Al3In5As4Sb4 [R3m] by r2SCAN -> length of lattice vector a 4.372 Å, c 85.81 Å
RhMo5Nb6 [C2/m], neutral Nb vacancy (next to 6 Mo and 2 Rh), 24-atom cell, from the pure elements by r2SCAN+SOC (remark: doubtful: it includes the strain energy of another functional's geometry) -> formation enthalpy 4.3 eV
PdCu2Se4 [Imma] by MS-B86bl -> density of states within about 0.4 eV of the Fermi energy 0.605 states/eV per atom
B4 magnesium sulfide by LDA -> theoretical minimum direct band gap 3.090 eV